PBEsol ΔSCF on r2SCAN+rVV10 geometries run on bare 4H-SiC(11-20), surface C atom (bonded to 3 Si, and to P of the adsorbate; level with the adsorbate-free surface's top heavy atom) beside reacted PH3 (split into PH2 (on C) and H (on Si)), coverage 0.93 per nm² (remark: its lab check passed, but had no case like this; other products may be lower) finished: BE(C 1s) relative to E_vac of the surface prior to adsorption (single-line experimental calibration) = 289.35 eV, EB(C 1s) − EB(substrate C 1s) = 1.25 eV
PBEsol ΔSCF on r2SCAN+rVV10 geometries run on H-terminated Si(100)-(2×1) (one H per dimer atom), C atom (in C5H5; bonded to H and 2 C, and to Si of the surface) of the adsorbed product of the step Si-H* + CoCp2 → Si-C5H5* + CoH(C5H5), coverage 0.85 per nm² (remark: the product may have lower forms) finished: BE(C 1s) relative to E_vac of the surface prior to adsorption (single-line experimental calibration) = 289.13 eV
r2SCAN ΔSCF on r2SCAN+rVV10 geometries run on clean (110) surface of tungsten, C atom (bonded to H and 2 C, and to W of the surface; one of 2 alike) of intact adsorbed Pt(MeCp)Me3, coverage 0.88 per nm² (remark: its lab check passed, but had no case like this; partly dissociated, with a bond stretched by over 18%; at best metastable, as a reacted form is lower) finished: C 1s binding energy (referenced to the Fermi level, calibrated to one measured line) = 283.64 eV
HSE06 ΔSCF on r2SCAN+rVV10 geometries run on surface-fluorinated monoclinic HfO₂(001) bearing 7.6 bridging fluorine atoms per square nanometer, C atom (bonded to 3 H and Si; one of 3 alike) of intact adsorbed SiMe3Cl, coverage 0.95 per nm² (remark: its lab check passed, but had no case like this; one of several forms of this termination; the surface is metastable, as it has a lower form; at best metastable, as a reacted form is lower) finished: BE(C 1s) relative to E_vac of the surface prior to adsorption (single-line experimental calibration) = 290.01 eV
PBEsol ΔSCF on r2SCAN+rVV10 geometries run on Si₃N₄(0001) (β phase, NH₂: 6.0 nm⁻², NH: 6.0 nm⁻²), C atom (in a molecule with no bond to the surface; bonded to 3 H and C; one of 9 alike) of intact adsorbed Ta(NtBu)(NEt2)3, coverage 0.67 per nm² (remark: its lab check passed, but had no case like this) finished: BE(C 1s) relative to E_vac of the surface prior to adsorption (single-line experimental calibration) = 289.10 eV
PBEsol ΔSCF on r2SCAN+rVV10 geometries run on OH-terminated m-ZrO₂(1̄11) (4.5 bridging OH nm⁻²), C atom (bonded to 3 H and C; one of 4 alike) of intact adsorbed SiH2(NEt2)2, coverage 0.75 per nm² (remark: its lab check passed, but had no case like this; a bond of the surface opens) finished: BE(C 1s) relative to E_vac of the surface prior to adsorption (single-line experimental calibration) = 289.59 eV
PBEsol ΔSCF on r2SCAN+rVV10 geometries run on silanol-terminated SiO₂ (α-cristobalite, (101) face) with 4.9 single ≡Si–OH sites per nm², C atom (in a molecule with no bond to the surface; bonded to N and 3 C) of intact adsorbed tBuNHNH2, coverage 0.61 per nm² (remark: its lab check passed, but had no case like this) finished: BE(C 1s) relative to E_vac of the surface prior to adsorption (single-line experimental calibration) = 292.15 eV
PBEsol ΔSCF on r2SCAN+rVV10 geometries run on clean TiN(100), C atom (in C2H6N; bonded to 3 H and N; C-N 1.46 Å; one of 3 alike) of the adsorbed product of the step Hf(NMe2)3* → Hf(NMe2)2* + NMe2* (earlier: Hf(NMe2)4 dissociates at its bond to NMe2), coverage 0.86 per nm² (remark: its lab check passed, but had no case like this; the program warned about the relaxation's electronic state; the product may have lower forms) finished: C 1s binding energy (referenced to the Fermi level, calibrated to one measured line) = 285.68 eV
RPBE ΔSCF on r2SCAN+rVV10 geometries run on bare Al(111), C atom (bonded to 3 H and C; one of 2 alike) of intact adsorbed iPrOH, coverage 0.91 per nm² (remark: its lab check passed, but had no case like this; the hole is probably overscreened in this small cell; a charge-transfer final state, so the main line may lie higher) finished: C 1s binding energy (referenced to the Fermi level, calibrated to one measured line) = 286.16 eV
PBEsol ΔSCF on r2SCAN+rVV10 geometries run on bare a-Al₂O₃, C atom (bonded to 3 H and C) of intact adsorbed EtSH, coverage 0.90 per nm² (remark: its lab check passed, but had no case like this; one small patch, and a learned potential made the glass; at best metastable, as a reacted form is lower) finished: BE(C 1s) relative to E_vac of the surface prior to adsorption (single-line experimental calibration) = 290.90 eV
r2SCAN ΔSCF on r2SCAN+rVV10 geometries run on am-Ta₂O₅ with a surface OH concentration of 4.7 per nm², C atom (in C2H5Al; bonded to 2 H, C and Al) of the adsorbed product of the step O-H* + O-AlEt2* → (O)2AlEt* + C2H6 (earlier: AlEt3 monomer binds at O-H and loses Et as C2H6), coverage 0.79 per nm² (remark: its lab check passed, but had no case like this; one small patch, and a learned potential made the glass; the surface is metastable, as it has a lower form; the product may have lower forms) finished: BE(C 1s) relative to E_vac of the surface prior to adsorption (single-line experimental calibration) = 288.17 eV
r2SCAN ΔSCF on r2SCAN+rVV10 geometries run on a-Si₂N₂O terminated by NH₂ (1.7 nm⁻²), OH (3.4 nm⁻²) and NH (3.4 nm⁻²), C atom (bonded to 2 H and 2 C; one of 2 alike) of intact adsorbed butanal, coverage 0.85 per nm² (remark: its lab check passed, but had no case like this; one small patch, and a learned potential made the glass; the surface is metastable, as it has a lower form) finished: BE(C 1s) relative to E_vac of the surface prior to adsorption (single-line experimental calibration) = 290.08 eV